BaHgAsF (P4/nmm, #129)
functional: DFT-r2SCAN
volumetric mass density: 7.658 g/cc
average nearest-neighbor distance ⟨d_NN⟩: 2.742 Å
unit-cell parameter a: 4.485 Å
average distance from the Hg site to its 8 nearest neighbors: 2.996 Å

yttrium telluride (Y5Te7) (C2/m, #12)
functional: DFT-r2SCAN
volumetric mass density: 5.726 g/cc
average nearest-neighbor distance ⟨d_NN⟩: 3.052 Å
unit-cell parameter a: 14.33 Å
lattice parameter b: 4.240 Å
lattice constant c: 13.17 Å
cell angle beta (conventional cell): 104.2 °

Zr2Ti2Au intermetallic (Cmmm, #65)
functional: DFT-r2SCAN
volumetric mass density: 8.076 g/cc
average nearest-neighbor distance ⟨d_NN⟩: 2.961 Å
unit-cell parameter a: 4.373 Å
lattice parameter b: 20.69 Å
lattice constant c: 4.319 Å
average distance from the Au site to its 12 nearest neighbors: 2.978 Å

MgAs4S8 (P-1)
functional: r2SCAN+D3(BJ)
volumetric mass density: 3.299 g/cc
average nearest-neighbor distance ⟨d_NN⟩: 2.334 Å
unit-cell parameter a: 6.839 Å
lattice parameter b: 7.164 Å
lattice constant c: 7.841 Å
average distance from the S site to the atoms in its nearest-neighbour shell: 2.415 Å

FeCdGa5 intermetallic (Ama2, #40)
functional: DFT-r2SCAN
volumetric mass density: 7.648 g/cc
average nearest-neighbor distance ⟨d_NN⟩: 2.524 Å
unit-cell parameter a: 8.706 Å
lattice parameter b: 6.718 Å
lattice constant c: 7.674 Å
average distance from the Ga site to its 11 nearest neighbors: 2.820 Å

Pb4BeS4Te (I4/m, #87)
functional: DFT-r2SCAN
volumetric mass density: 7.149 g/cc
average nearest-neighbor distance ⟨d_NN⟩: 2.557 Å
unit-cell parameter a: 9.309 Å
lattice constant c: 5.863 Å
average distance from the Be site to its 6 nearest neighbors: 2.558 Å

magnesium beryllium manganese selenide (MgBeMn4Se6) (P3m1, #156)
functional: DFT-r2SCAN
volumetric mass density: 4.105 g/cc
average nearest-neighbor distance ⟨d_NN⟩: 2.478 Å
unit-cell parameter a: 4.085 Å
lattice constant c: 20.34 Å
average distance from the Mn site to its 4 nearest neighbors: 2.542 Å

GeTi4C4Sn (I-4)
functional: DFT-r2SCAN
volumetric mass density: 4.638 g/cc
average nearest-neighbor distance ⟨d_NN⟩: 2.086 Å
unit-cell parameter a: 7.818 Å
lattice constant c: 5.048 Å
average distance from the Ti site to its 3 nearest neighbors: 2.042 Å